First-principles data

Compound, Space group, System, Functional, Result
CGe3PbSi3, Pmm2, -, SCAN, volume 20.4 Å³ per atom
Cl6Cs2InLi, P-3m1, under uniaxial strain of -0.75% in the [1-100] direction, DD-r2SCANH+SOC, calculated smallest direct gap 7.156 eV